Simulation summary

r2SCAN predicts that triclinic LiSrAl$_3$N$_4$ (strontium lithium nitridoaluminate) [P$\bar{1}$, no. 2] has a formation energy of -1.37 eV atom⁻¹.